formula, case, theory, remark, shortest bond from adsorbate O to surface Rh [Å], shortest bond from adsorbate C to surface Rh [Å], longest O-C bond length within the adsorbate [Å], O-H bond length within the adsorbate [Å]
COOH adsorbed on Rh(211) precovered with 1.7 (MeCp) per nm², 1.78 nm² cell, rev-vdW-DF2, the layer has a lower arrangement that the search missed, 2.15, 1.96, 1.35, 0.98